Calculated properties

When Ca$_3$Au$_4$Sn$_4$ (Immm) is calculated with DFT-r2SCAN, the permittivity at 633 nm (ε1) is -7.8 and the permittivity at 633 nm (ε2) is 16.